Calculations on the gas-phase dissociative electron attachment e⁻ + ScH(NHMe)2 → Sc(NHMe)2 + H⁻ with PBE0-D3(BJ)//ωB97X-D3(BJ) (remark: not checked against measurements) yield a thermochemical threshold at 0 K of 2.44 eV.